Simulation summary

At the ωB97M-V//ωB97X-D3(BJ) level, the gas-phase silylation reaction Zn(CH3)2 + SiH4 → Zn(SiH3)(CH3) + CH4 (remark: not checked against measurements) shows a Δ‡H at 298 K (singlet PES, referenced to separated reactants) of 185.6 kJ/mol.